First-principles data

Q: What does HSE06@PBE give for the (0001) surface plane of ilmenite-type magnesium metastannate [R-3] (film 18.8 angstroms in thickness)?
A: The theoretical minimum direct band gap is 4.605 eV.

Q: What does PBE+D3(BJ) give for a 2D sheet of BiSbTe3 [R3m] (layer number N = 1) (remark: doubtful)?
A: The E_vac − E_VBM is 5.10 eV.

Task: estimate the PBEsol result for ordered SrZr0.5Ti0.5O3 [Fm-3m].
Answer: formation energy per atom -3.32 eV/atom

Task: estimate the HSE06@PBE result for the (11-20) surface of Li2TaNbO6 [R-3] (7.8 Å film) (remark: doubtful: the cell's symmetry or starting geometry may have kept it from a lower structure).
Answer: theoretical minimum direct band gap 4.609 eV

Q: What does LDA give for an Ag_Zn center (site 3 of 3) in ordered Mg0.4Zn0.6O [Cm] (substitution level 1/9)?
A: The total spin magnetic moment of the cell is 0.999 Bohr magnetons and the largest local spin magnetic moment μ_spin is 0.286 Bohr magnetons.

Q: What does PBEsol give for an Ag_Fe center (next to 4 Fe, 4 Ni and 4 Pt) in Fe5Co2Pt2Ni [P4/mmm] (with 10% silver)?
A: The density of states within about 0.4 eV of the Fermi energy is 0.872 states/eV per atom, the spin polarization near EF is -52.55 %, the total spin magnetic moment of the cell is 34.25 Bohr magnetons and the largest local spin magnetic moment μ_spin is 3.039 Bohr magnetons.

Q: What does LDA give for a 2D sheet of ordered Hf0.8Zr0.2Se2 [C2/m] (2 monolayers)?
A: The theoretical minimum direct band gap is 0.834 eV.

Q: What does PBE+D3(BJ) give for a sheet of FeS [P4/nmm] (1 layer)?
A: The formation energy per atom is -0.50 eV/atom.